crystal  symmetry  theory  result
Be5Pd2Y  P-6m2, hexagonal  r2SCAN  r2SCAN square-wire resistivity ρ (w = 8 nm, T = 300 K) 38.1 uOhm cm
ordered Mg0.4Zn0.6Pt  Cmmm, orthorhombic  r2SCAN  r2SCAN square-wire resistivity ρ (w = 8 nm, T = 300 K) 11.2 uOhm cm
CaRhIn5  P4/mmm  r2SCAN  r2SCAN square-wire resistivity ρ (w = 8 nm, T = 300 K) 30.7 uOhm cm
TiInS2  R-3m, rhombohedral  r2SCAN  r2SCAN square-wire resistivity ρ (w = 8 nm, T = 300 K) 56.0 uOhm cm
Zr2CO  R-3m, rhombohedral  r2SCAN  r2SCAN square-wire resistivity ρ (w = 8 nm, T = 300 K) 23.4 uOhm cm
Au2Cd  Immm  r2SCAN  r2SCAN square-wire resistivity ρ (w = 8 nm, T = 300 K) 15.3 uOhm cm
L12 Al3Sc  Pm-3m, cubic  r2SCAN  r2SCAN square-wire resistivity ρ (w = 8 nm, T = 300 K) 26.3 uOhm cm; electronic thermal conductivity at 300 K 116 W/(m·K)
Zr3LiN4  I4/mmm, tetragonal  r2SCAN  r2SCAN square-wire resistivity ρ (w = 8 nm, T = 300 K) 35.1 uOhm cm
AlTh2LiSi2  P-6m2, hexagonal  r2SCAN  r2SCAN square-wire resistivity ρ (w = 8 nm, T = 300 K) 44.5 uOhm cm
Zr6RhBi2  P-62m  r2SCAN  r2SCAN square-wire resistivity ρ (w = 8 nm, T = 300 K) 30.4 uOhm cm
Ti2ScN3  P-3m1, trigonal  r2SCAN  r2SCAN square-wire resistivity ρ (w = 8 nm, T = 300 K) 35.0 uOhm cm
Zr2B2S  P63/mmc  r2SCAN  r2SCAN square-wire resistivity ρ (w = 8 nm, T = 300 K) 31.8 uOhm cm
In2Pd3Sr  P6mm, hexagonal  r2SCAN  r2SCAN square-wire resistivity ρ (w = 8 nm, T = 300 K) 10.3 uOhm cm
In3ZnBa  I4mm, tetragonal  r2SCAN  r2SCAN square-wire resistivity ρ (w = 8 nm, T = 300 K) 36.2 uOhm cm
Li2ReRu2Ir3  P-6m2  r2SCAN  r2SCAN square-wire resistivity ρ (w = 8 nm, T = 300 K) 15.3 uOhm cm
LiPd2Cu  P4/mmm  r2SCAN  r2SCAN square-wire resistivity ρ (w = 8 nm, T = 300 K) 19.0 uOhm cm
LaPtGe  I41md  r2SCAN  r2SCAN square-wire resistivity ρ (w = 8 nm, T = 300 K) 134.0 uOhm cm
Ti2Mg2CO3  R-3m, rhombohedral  r2SCAN  r2SCAN square-wire resistivity ρ (w = 8 nm, T = 300 K) 30.9 uOhm cm
Pt2Li3H3  I4/mmm, tetragonal  r2SCAN  r2SCAN square-wire resistivity ρ (w = 8 nm, T = 300 K) 18.2 uOhm cm
YNbB4  P6/mmm  r2SCAN  r2SCAN square-wire resistivity ρ (w = 8 nm, T = 300 K) 21.8 uOhm cm
BeSrSi  P63/mmc, hexagonal  r2SCAN  r2SCAN square-wire resistivity ρ (w = 8 nm, T = 300 K) 71.8 uOhm cm
Li6Sb  R-3m, rhombohedral  r2SCAN  r2SCAN square-wire resistivity ρ (w = 8 nm, T = 300 K) 44.2 uOhm cm
La3SiBr3  Pm-3m, cubic  r2SCAN  r2SCAN square-wire resistivity ρ (w = 8 nm, T = 300 K) 68.6 uOhm cm
Rh2ZnAl  Fm-3m  r2SCAN  r2SCAN square-wire resistivity ρ (w = 8 nm, T = 300 K) 17.9 uOhm cm
ThYP2  P4/mmm, tetragonal  r2SCAN  r2SCAN square-wire resistivity ρ (w = 8 nm, T = 300 K) 28.4 uOhm cm
B2 YbZn  Pm-3m  r2SCAN  r2SCAN square-wire resistivity ρ (w = 8 nm, T = 300 K) 22.6 uOhm cm
Be2ThLaSi2  P-3m1, trigonal  r2SCAN  r2SCAN square-wire resistivity ρ (w = 8 nm, T = 300 K) 46.5 uOhm cm
PtNaP  P213, cubic  r2SCAN  r2SCAN square-wire resistivity ρ (w = 8 nm, T = 300 K) 73.3 uOhm cm
SnAg2BaAs  I4mm, tetragonal  r2SCAN  r2SCAN square-wire resistivity ρ (w = 8 nm, T = 300 K) 51.5 uOhm cm
CdHgPtCs2  Immm, orthorhombic  r2SCAN  r2SCAN square-wire resistivity ρ (w = 8 nm, T = 300 K) 28.7 uOhm cm
AuLiNa  Imma, orthorhombic  r2SCAN  r2SCAN square-wire resistivity ρ (w = 8 nm, T = 300 K) 12.4 uOhm cm
Ga3KGe  I4mm, tetragonal  r2SCAN  r2SCAN square-wire resistivity ρ (w = 8 nm, T = 300 K) 72.8 uOhm cm